MgPb$_4$S$_4$Se in Imm2, no. 44, (100) facet, thickness t = 4.1 Å by revTPSS -> electron affinity 2.81 eV
Mg$_4$VO$_5$ in I4/m, no. 87 by rMS-RPBEl (remark: not the ground state; doubtful) -> hole mass (harmonic mean over directions) 2.585 m_e